At the HSE06 + SOC level, mobile holes (h⁺) in ordered HgGe0.5Si0.5As2 in #82 shows an absolute Seebeck coefficient S(T = 900 K) at doping level N = 1e+18 cm⁻³ of -58 uV/K, an absolute Seebeck coefficient S(T = 900 K) at doping level N = 1e+19 cm⁻³ of 184 uV/K, an absolute Seebeck coefficient S(T = 900 K) at doping level N = 1e+20 cm⁻³ of 218 uV/K and an absolute Seebeck coefficient S(T = 900 K) at doping level N = 1e+21 cm⁻³ of 101 uV/K. According to HSE06 + SOC, mobile holes (h⁺) in ilmenite-type calcium stannate has an absolute Seebeck coefficient S(T = 900 K) at doping level N = 1e+18 cm⁻³ of 908 uV/K, an absolute Seebeck coefficient S(T = 900 K) at doping level N = 1e+19 cm⁻³ of 710 uV/K, an absolute Seebeck coefficient S(T = 900 K) at doping level N = 1e+20 cm⁻³ of 511 uV/K and an absolute Seebeck coefficient S(T = 900 K) at doping level N = 1e+21 cm⁻³ of 312 uV/K. According to HSE06 + SOC, mobile holes (h⁺) in Hg3SiS2F6 in #164 has an absolute Seebeck coefficient S(T = 900 K) at doping level N = 1e+18 cm⁻³ of 828 uV/K, an absolute Seebeck coefficient S(T = 900 K) at doping level N = 1e+19 cm⁻³ of 629 uV/K, an absolute Seebeck coefficient S(T = 900 K) at doping level N = 1e+20 cm⁻³ of 432 uV/K and an absolute Seebeck coefficient S(T = 900 K) at doping level N = 1e+21 cm⁻³ of 238 uV/K. According to HSE06 + SOC, mobile holes (h⁺) in CaSb2Te4 in #166 has an absolute Seebeck coefficient S(T = 900 K) at doping level N = 1e+18 cm⁻³ of 63 uV/K. According to r2SCAN + SOC, electron carriers in ordered Na0.5Li1.5Si3 in #62 (remark: The undoped crystal's own electrons and holes change the coefficient by 10 μV/K or more up to 10¹⁸ per cm³ at 300 K, up to 10¹⁹ at 600 K and up to 10²⁰ at 900 K, and the second set's often at heavier doping and lower temperature too. Those values, of which some even have their sign reversed, hang on the gap, and on giving electrons and holes the same relaxation time. r2SCAN usually makes a gap too narrow. HSE06 gives these bands a gap of 0.47 eV) has an absolute Seebeck coefficient S(T = 900 K) at doping level N = 1e+18 cm⁻³ of 3 uV/K and an absolute Seebeck coefficient S(T = 900 K) at doping level N = 1e+19 cm⁻³ of -41 uV/K. According to r2SCAN + SOC, holes in BaCaGaF7 in P2/c (remark: The holes are so heavy that they may hop rather than move in bands, which the calculation assumes) has an absolute Seebeck coefficient S(T = 900 K) at doping level N = 1e+18 cm⁻³ of 835 uV/K, an absolute Seebeck coefficient S(T = 900 K) at doping level N = 1e+19 cm⁻³ of 636 uV/K, an absolute Seebeck coefficient S(T = 900 K) at doping level N = 1e+20 cm⁻³ of 438 uV/K and an absolute Seebeck coefficient S(T = 900 K) at doping level N = 1e+21 cm⁻³ of 245 uV/K. At the HSE06 + SOC level, mobile holes (h⁺) in ordered W0.75Mo0.25Se2 in #187 shows an absolute Seebeck coefficient S(T = 900 K) at doping level N = 1e+19 cm⁻³ of 462 uV/K. According to HSE06 + SOC, electrons in La6ZnGe2S14 in P3 has an absolute Seebeck coefficient S(T = 900 K) at doping level N = 1e+21 cm⁻³ of -92 uV/K. According to HSE06 + SOC, electron carriers in Ba3AsN in #12 has an absolute Seebeck coefficient S(T = 900 K) at doping level N = 1e+18 cm⁻³ of -658 uV/K, an absolute Seebeck coefficient S(T = 900 K) at doping level N = 1e+19 cm⁻³ of -461 uV/K, an absolute Seebeck coefficient S(T = 900 K) at doping level N = 1e+20 cm⁻³ of -272 uV/K and an absolute Seebeck coefficient S(T = 900 K) at doping level N = 1e+21 cm⁻³ of -123 uV/K. According to HSE06 + SOC, mobile holes (h⁺) in rhombohedral strontium uranate has an absolute Seebeck coefficient S(T = 900 K) at doping level N = 1e+18 cm⁻³ of 842 uV/K, an absolute Seebeck coefficient S(T = 900 K) at doping level N = 1e+19 cm⁻³ of 643 uV/K, an absolute Seebeck coefficient S(T = 900 K) at doping level N = 1e+20 cm⁻³ of 445 uV/K and an absolute Seebeck coefficient S(T = 900 K) at doping level N = 1e+21 cm⁻³ of 246 uV/K. According to HSE06 + SOC, mobile holes (h⁺) in ordered In0.5Ga0.5F3 in #148 (remark: The holes are so heavy that they may hop rather than move in bands, which the calculation assumes) has an absolute Seebeck coefficient S(T = 900 K) at doping level N = 1e+18 cm⁻³ of 921 uV/K, an absolute Seebeck coefficient S(T = 900 K) at doping level N = 1e+19 cm⁻³ of 722 uV/K, an absolute Seebeck coefficient S(T = 900 K) at doping level N = 1e+20 cm⁻³ of 524 uV/K and an absolute Seebeck coefficient S(T = 900 K) at doping level N = 1e+21 cm⁻³ of 326 uV/K. At the r2SCAN + SOC level, electron carriers in Bi2Ge3Te6 in #166 (remark: The undoped crystal's own electrons and holes change the coefficient by 10 μV/K or more up to 10¹⁹ per cm³ at 300 K, up to 10¹⁹ at 600 K and up to 10²⁰ at 900 K, and the second set's often at heavier doping and lower temperature too. Those values, of which some even have their sign reversed, hang on the gap, and on giving electrons and holes the same relaxation time. r2SCAN usually makes a gap too narrow. HSE06 gives these bands a gap of 0.19 eV) shows an absolute Seebeck coefficient S(T = 900 K) at doping level N = 1e+18 cm⁻³ of 105 uV/K and an absolute Seebeck coefficient S(T = 900 K) at doping level N = 1e+19 cm⁻³ of 84 uV/K.